Simulation summary

Calculations on an O atom (bonded to C, and to Al of the surface) of intact adsorbed HCOOH on bare α-Al2O3(0001) (coverage 0.73 per nm²) with PBEsol ΔSCF on r2SCAN+rVV10 geometries (remark: not checked against measurements; at best metastable, as a reacted form is lower; less sure, as electrons probably drifted into a level that the hole pulls down) yield a chemical shift ΔE_b of the oxygen 1s binding energy relative to oxygen bonded to carbon in HCOOH vapour of 0.56 eV.
Calculations on an O atom (bonded to 2 Ta at 1.81 to 2.03 Å with an angle of 132°; 3.7 Å into the amorphous Ta2O5 from the electrode's outer plane) in a stack of TiN(001)/a-Ta₂O₅/TiN(001) MIM structure with 5.2 added oxygen atoms per nm² with LAK ΔSCF on r2SCAN geometries (remark: atoms' shifts narrowly missed their lab check; one small model of the interface; the shift's zero is unsure by a few tenths of an eV) yield a ΔBE(O 1s) vs. the mean in amorphous Ta₂O₅ at 3–5.5 Å from the metal of -0.51 eV.
With r2SCAN ΔSCF, we obtain for an O atom (neighbours Ga at 1.81 Å (which has 4 O), Zn at 1.90 Å (4 O), In at 2.08 Å (4 O); 2.91 Å from the defect) at interstitial H (charge -1; as H on metal; nearest metals In at 1.8 Å, Ga at 2.7 Å, Zn at 2.9 Å, Ga at 2.9 Å and In at 2.9 Å) in InGaZnO₄ (amorphous, quench rate = 3 K/ps) (remark: not checked against measurements; a learned potential made the glass; usually not the lowest form at this charge; includes a lasting rearrangement of the glass; without the cell's charged background, about 0.2 eV higher per unit of positive charge) an E_B(O 1s) − ⟨E_B(O 1s, defect-free film)⟩ of 0.12 eV.
Calculations on an O atom (neighbours Ga at 1.91 Å (which has 4 O), Ga at 1.98 Å (5 O), In at 2.27 Å (6 O), In at 2.40 Å (3 O); 2.51 Å from the defect) at an O vacancy holding one H (charge -1; as H on metal; the missing O was bonded to 2 In and 1 Ga; nearest metals In at 1.4 Å, In at 1.9 Å, Ga at 2.2 Å, In at 3.4 Å and In at 3.4 Å) in amorphous In-Ga oxide (In:Ga = 2:1) with LAK ΔSCF on r2SCAN geometries (remark: not checked against measurements; a learned potential made the glass; metals trap two of the electrons, and in HSE06 such forms are almost never as stable as charge +1; without the cell's charged background, about 0.2 eV higher per unit of positive charge) yield an E_B(O 1s) − ⟨E_B(O 1s, defect-free film)⟩ of 0.28 eV.
Calculations on an O atom (in C10H10Co2O4; bonded to C, and to Rh of the surface) of reacted dicobalt hexacarbonyl tert-butylacetylene (split into C10H10Co2O4 (on Rh) and 2 × CO (on Rh)) on clean Rh(111) surface (adsorption density 1.01 nm⁻²) with RPBE ΔSCF on r2SCAN+rVV10 geometries (remark: not checked against measurements; other products may be lower) yield a core-level O 1s binding-energy shift (relative to O bonded to C in gaseous CCTBA, after adding the adsorbate-free surface's work function) of -3.57 eV.
Calculations on an O atom (neighbours Zn at 1.96 Å (which has 4 O), Zn at 1.98 Å (4 O), In at 2.08 Å (5 O), In at 2.51 Å (6 O)) in amorphous indium gallium zinc oxide with an atomic ratio of In:Ga:Zn = 2:1:3 (defect-free, melt-quenched sample 2) with LAK ΔSCF on r2SCAN geometries (remark: not checked against measurements; a learned potential made the glass) yield an E_B(O 1s) − ⟨E_B(O 1s, defect-free film)⟩ of -0.19 eV.
With r2SCAN ΔSCF, we obtain for Oᵢ-Oᵢ in m-hafnia (charge +2, atom: O with 2 O at 1.47 to 1.51 Å and 2 Hf at 2.29 to 2.54 Å, part of the defect) (remark: such values missed their lab check; less sure, as charge may have moved towards the hole) an O 1s core-level binding energy shift relative to the average over O sites in the perfect crystal of 5.17 eV and a core-hole screening component of the O 1s XPS chemical shift with respect to the mean over oxygen sites in the defect-free crystal of -0.73 eV.
With r2SCAN ΔSCF, we obtain for an O atom (neighbours In at 2.12 Å (which has 5 O), In at 2.13 Å (5 O), In at 2.21 Å (5 O), In at 2.44 Å (6 O); 1.59 Å from the defect) at an O vacancy (charge +2; the missing O was bonded to 3 In; nearest metals In at 2.3 Å, In at 2.4 Å, In at 2.5 Å, In at 2.8 Å and Ga at 3.7 Å) in non-crystalline In-Ga oxide of metal composition In:Ga = 3:1 (remark: not checked against measurements; a learned potential made the glass; without the cell's charged background, about 0.2 eV higher per unit of positive charge) an E_B(O 1s) − ⟨E_B(O 1s, defect-free film)⟩ of 0.45 eV.
With PBEsol ΔSCF on r2SCAN+rVV10 geometries, we obtain for an O atom (bonded to H and C, and to 2 Mo of the surface) of intact adsorbed iPrOH on p(2×1)-O/Mo(110) (0.5 ML, threefold hollow) (adsorption density 0.89 nm⁻²) (remark: not checked against measurements) a core-level O 1s binding-energy shift (relative to O bonded to H and C in gaseous iPrOH, after adding the adsorbate-free surface's work function) of 0.21 eV.
With HSE06 ΔSCF on r2SCAN geometries, we obtain for Al_Sn-Ta_Sn in rutile stannic oxide (space group P4₂/mnm) (charge 0, atom: O with 1 Ta at 1.95 Å, 1 Al at 2.08 Å and 1 Sn at 2.10 Å, 1.9 Å from the defect) (remark: such values missed their lab check) a ΔBE(O 1s) vs. defect-free bulk of 0.05 eV.
Calculations on an O atom (bonded to 3 Al at 1.71 to 1.91 Å; 1.9 Å into the amorphous Al2O3 from the interface) in a stack of As-terminated GaAs(001)/Al₂O₃ heterostructure with PBEsol ΔSCF on HSE06 geometries (remark: atoms' shifts narrowly missed their lab check; one small model of the interface) yield a ΔBE(O 1s) vs. the amorphous Al₂O₃ interior mean of -0.52 eV, an O 1s BE shift due to initial-state effects, relative to the average BE inside the a-Al₂O₃ layer of -0.13 eV and an O 1s binding-energy shift due to final-state effects (reference: average line inside the amorphous Al₂O₃ film) of -0.39 eV.
With r2SCAN ΔSCF, we obtain for an O atom (neighbours Ga at 1.85 Å (which has 4 O), Ga at 1.94 Å (4 O), Ga at 1.98 Å (4 O); 2.43 Å from the defect) at an O vacancy (charge +2; the missing O was bonded to 2 In and 1 Ga; nearest metals Ga at 2.0 Å, Ga at 2.4 Å, In at 2.4 Å, In at 3.0 Å and Ga at 3.0 Å) in amorphous indium gallium zinc oxide with an atomic ratio of In:Ga:Zn = 1:3:2 (remark: not checked against measurements; a learned potential made the glass; includes a lasting rearrangement of the glass; without the cell's charged background, about 0.2 eV higher per unit of positive charge) an E_B(O 1s) − ⟨E_B(O 1s, defect-free film)⟩ of 0.90 eV.